First-principles data

* 4H-CSi, Si–S complex (Si_C–S_C), 4H polytype, charge 0, on the C site with 4 Si at 1.88 to 1.90 Å and the C site with 4 Si at 1.89 Å, atom: S with 4 Si at 2.14 to 2.46 Å, part of the defect: HSE06 ΔSCF on r²SCAN geometries (remark: such values missed their lab check, which had only other elements) core-level S 2p binding-energy shift (relative to S on C's site at charge +2) -1.43 eV
* AlN, S–C complex (S_N–C_N), charge 0, atom: S with 4 Al at 2.20 to 2.23 Å, part of the defect: HSE06 ΔSCF on r²SCAN geometries (remark: such values missed their lab check, which had only other elements) core-level S 2p binding-energy shift (relative to S on N's site at charge +1) -0.62 eV
* single-layer MoS₂ with an amorphous SiO₂ overlayer, S atom (bonded to 3 Mo at 2.38 to 2.40 Å; 2.2 Å from the defect's centre; 1.6 Å into the monolayer MoS2 from the interface) at an S vacancy with added 2 F (charge 0; 0.8 Å into the monolayer MoS2 from the interface) in a stack: HSE06 ΔSCF on HSE06+D3(BJ) geometries (remark: atoms' shifts narrowly missed their lab check; one small model of the interface) core-level S 2p binding-energy shift (relative to the same atom without the defect) 0.07 eV
* InP, S–Cd complex (S_P–Cd_In), charge 0, atom: S with 3 In at 2.60 Å and 1 Cd at 2.70 Å, part of the defect: HSE06 ΔSCF on r²SCAN geometries (remark: such values missed their lab check, which had only other elements; one k-point can split like atoms by about 0.3 eV) core-level S 2p binding-energy shift (relative to S on P's site at charge +1) -0.43 eV
* beta-Ga₂O₃ in C2/m, S–N complex (S_O–N_O), charge +1, on the O site with 3 Ga at 1.84 to 1.94 Å, atom: S with 1 N at 1.73 Å and 3 Ga at 2.26 to 2.31 Å, part of the defect: PBEsol ΔSCF on r²SCAN geometries (remark: such values missed their lab check, which had only other elements) core-level S 2p binding-energy shift (relative to S on O's site at charge 0) 2.71 eV
* zinc-blende ZnS in F-43m, Ag on Zn's site next to a vacancy of S, charge -1, atom: S with 3 Zn at 2.29 to 2.31 Å and 1 Ag at 2.75 Å, 2.2 Å from the defect: r²SCAN ΔSCF (remark: such values missed their lab check, which had only other elements) core-level S 2p binding-energy shift (relative to the perfect crystal) -0.87 eV, initial-state part of the S 2p shift (relative to the perfect crystal) -0.80 eV, final-state (screening) part of the S 2p shift (relative to the perfect crystal) -0.07 eV
* BN in F4̄3m, S–C complex (S_N–C_N), charge 0, atom: S with 4 B at 1.78 to 1.79 Å, part of the defect: r²SCAN ΔSCF (remark: such values missed their lab check, which had only other elements) core-level S 2p binding-energy shift (relative to S on N's site at charge +1) -0.83 eV, initial-state part of the S 2p shift (relative to S on N's site at charge +1) -0.81 eV, final-state (screening) part of the S 2p shift (relative to S on N's site at charge +1) -0.02 eV
* single-layer MoS₂ with an amorphous Al₂O₃ overlayer, S atom (bonded to 3 Mo at 2.35 to 2.36 Å; 3.1 Å from the defect's centre; 1.5 Å into the monolayer MoS2 from the other interface) at an S vacancy (charge 0; 1.6 Å into the monolayer MoS2 from the interface) in a stack: r²SCAN ΔSCF on HSE06+D3(BJ) geometries (remark: atoms' shifts narrowly missed their lab check; one small model of the interface) core-level S 2p binding-energy shift (relative to the same atom without the defect) -0.03 eV
* amorphous HfO2 on monolayer MoS2, S atom (bonded to 3 Mo at 2.39 to 2.40 Å; 2.9 Å from the defect's centre; 1.5 Å into the monolayer MoS2 from the interface) at an O vacancy (charge +2; 1.1 Å into the amorphous HfO2 from the interface) in a stack: PBEsol ΔSCF on HSE06+D3(BJ) geometries (remark: atoms' shifts narrowly missed their lab check; one small model of the interface; the defect has rebonded away from its first site) core-level S 2p binding-energy shift (relative to the mean line inside the monolayer MoS2 without the defect) 0.15 eV, initial-state part of the S 2p shift (relative to the mean line inside the monolayer MoS2 without the defect) 0.18 eV, final-state (screening) part of the S 2p shift (relative to the mean line inside the monolayer MoS2 without the defect) -0.03 eV